## Sn5S3Se6Te (space group P3m1)
rev-vdW-DF2 results
formation energy: -0.3 eV/atom

## Al3MoC4 (space group R-3m, #166), lattice fixed to that of Ti3MoC4
BEEF-vdW results
density of states within about 0.2 eV of the Fermi level: 0.421 states/eV per atom

## WTa6 (space group I4/mmm)
EAM (force field) results
remark: without LO-TO splitting
highest zone-center phonon: 153 cm-1

## Sr3SnS (space group Pm-3m, #221)
PBEsol results
bulk modulus: 35 GPa

## KRuBi2O6 (space group R3, #146), under biaxial strain of -1.2% in the (0001) plane
PBEsol results
density of states within about 0.2 eV of the Fermi level: 0.496 states/eV per atom
spin polarisation near the Fermi level: -37.87 %
largest spin moment on one atom: 0.816 μB
energy relative to the unstrained cell: 2.462 meV/atom
mean in-plane stress, positive in tension: -2.123 GPa

## MgZr4In5 (space group P4/mmm)
HSE06 results
theoretical band gap: 0.0 eV

## CaCrCl6 (space group R-3)
PBEsol results
remark: without LO-TO splitting
highest zone-center phonon: 317 cm-1

## FePSe4 (space group C2/m, #12)
r²SCAN+rVV10 results
lattice constant a: 11.94 Å
lattice constant b: 3.426 Å
lattice constant c: 6.061 Å
density: 5.469 g/cm³
mean distance to the nearest neighbour: 2.396 Å
β of the conventional cell: 99.63 °

## Rb2NaFeBr6 (space group Fm-3m)
mBEEF results
remark: not the ground state; doubtful
hole mass (harmonic mean over directions): 1.387 m_e

## Fe4CoPd2Ni (space group I4/mmm), -1.2% biaxial strain in the (001) plane
SevenNet-l3i5 (machine-learned potential) results
volume: 12 Å³/atom

## Mg2SnSiAs4 (space group I-4, #82)
DD-RSH-CAM results
onset of strong absorption (10 per μm): 2.387 eV
reflectance at 589 nm: 32.98 %
refractive index at 589 nm: 3.691
extinction coefficient at 589 nm: 0.154
refractive index at 193 nm: 1.650
extinction coefficient at 193 nm: 2.406

## cubic CaVO3 (space group Pm-3m, #221)
PBEsol+SOC results
magnetic moment: 0.1 μB/atom

## Ni2AgS4 (space group P2/m, #10), external pressure of 9 GPa
LDA results
density of states within about 0.4 eV of the Fermi level: 0.441 states/eV per atom

## Zr6Ge2N (space group P-31m, #162), under biaxial strain of -1% in the (11-20) plane
r2SCAN results
density of states within about 0.2 eV of the Fermi level: 0.677 states/eV per atom
energy relative to the unstrained cell: 1.344 meV/atom
mean in-plane stress, positive in tension: -1.384 GPa

## MgPb2ZnS4 (space group I-4, #82)
PBEsol results
remark: doubtful: the cell's symmetry or starting geometry may have kept it from a lower structure
theoretical smallest direct gap: 1.706 eV

## COSe (space group R3m, #160)
DD-RSH-CAM results
theoretical smallest direct gap: 7.284 eV